formula; case; method; remark; result
freestanding HfO₂ membrane with (001) faces and 6 cation layers, derived from the monoclinic P21/c polymorph; with 2 adsorbed H₂O per face in a 26 Å² surface unit cell; r2SCAN+rVV10; not checked against measurements; "mean bond length of O bound to 2 cations (at the surface) 2.04 Å; mean Bader charge of O bound to 2 cations (at the surface) -1.28 e; mean bond length of O bound to 3 cations (at the surface) 2.09 Å; mean Bader charge of O bound to 3 cations (at the surface) -1.30 e; mean bond length of O bound to 4 cations (at the surface) 2.20 Å; mean Bader charge of O bound to 4 cations (at the surface) -1.34 e"
freestanding ZrO₂ membrane with (111) faces and 5 cation layers, derived from the polar oIII polymorph (Pca2_1); polar axis [001], (1×2) surface cell of 92 Å² with 3 × (OH⁻ adsorbed on the P+ surface, H⁺ on the P− surface); r2SCAN+rVV10; not checked against measurements; "mean bond length of O bound to 2 cations (at the polarization's positive face) 2.04 Å; mean Bader charge of O bound to 2 cations (at the polarization's positive face) -1.29 e; mean bond length of O bound to 3 cations (at the polarization's positive face) 2.19 Å; mean Bader charge of O bound to 3 cations (at the polarization's positive face) -1.33 e; mean bond length of O bound to 4 cations (at the polarization's positive face) 2.19 Å; mean Bader charge of O bound to 4 cations (at the polarization's positive face) -1.34 e"
freestanding Hf₀.₅Zr₀.₅O₂ membrane with (001) faces and 6 cation layers, derived from the centrosymmetric Pbcn polymorph; clean slab, Hf and Zr on alternating planes, indexed to a 5.0 × 5.7 × 5.2 Å bulk cell; r2SCAN+rVV10; not checked against measurements; "mean bond length of O bound to 2 cations (at the surface) 1.97 Å; mean Bader charge of O bound to 2 cations (at the surface) -1.26 e; mean bond length of O bound to 3 cations (at the surface) 2.15 Å; mean Bader charge of O bound to 3 cations (at the surface) -1.37 e"
freestanding (110)-oriented rutile TiO₂ (P42/mnm) film 4 cation layers thick; 2×1 supercell, 2 × (O adsorbed as peroxide) per 38 Å² cell on each surface; r2SCAN+rVV10; not checked against measurements; "mean bond length of O bound to 2 cations (at the surface) 1.81 Å; mean Bader charge of O bound to 2 cations (at the surface) -1.01 e; mean bond length of O bound to 3 cations (at the surface) 1.95 Å; mean Bader charge of O bound to 3 cations (at the surface) -1.17 e; mean bond length of peroxide O bound to 2 cations (at the surface) 2.06 Å; mean Bader charge of peroxide O bound to 2 cations (at the surface) -0.56 e"